DFT results

When a carbon interstitial defect (C$_\text{i}$) in Si (charge +1, C2v symmetry, local vibrational mode: the highest of 2, mainly a stretch of Si-C) is calculated with DFT (r2SCAN), the share of the mode's kinetic energy (on the defect's C) is 0.73, the share of the mode's kinetic energy (on a Si 1.77 Å from the defect's C) is 0.26 and the angle of the motion from a ⟨100⟩ direction (for the defect's C) is 4 degrees. When the reaction Me* → CH2* + H* (ligand's decomposition on a metal; following CH4 → Me* + H) on clean molybdenum (110) surface (1.12 nm² supercell) is calculated with r2SCAN+rVV10, the zero-point correction to the activation barrier is -0.15 eV and the zero-point correction to the reaction energy is -0.15 eV. When polar o-HfO$_{2}$ with 6.25% of the cations replaced by Er and 1.56% of the O sites left vacant as compensation (0 GPa, Hf$_{30}$Er$_{2}$O$_{63}$ quasirandom supercell, single configuration, single domain, 1-axis on the long axis, 3-axis on the polarization vector as defined from cubic fluorite) is calculated with r2SCAN+rVV10 (remark: not checked against measurements), the elastic constant C11 is 391 GPa, the elastic constant C22 is 399 GPa, the elastic constant C33 is 394 GPa, the elastic constant C23 is 131 GPa, the elastic constant C13 is 120 GPa and the elastic constant C12 is 154 GPa. We ran r2SCAN on r2SCAN+rVV10 geometries on the adsorbed product of the step N-H* + HfCp(NMe2)3 → N-Hf(C5H5)(NMe2)2* + HNMe2 on β-Si3N4(0001) with 6.0 NH2 and 6.0 NH per nm² (coverage 0.67 per nm²) (remark: the product may have lower forms) and found that its shift of the vacuum level by the adsorbate (relative to the adsorbate-free surface) is 0.06 eV.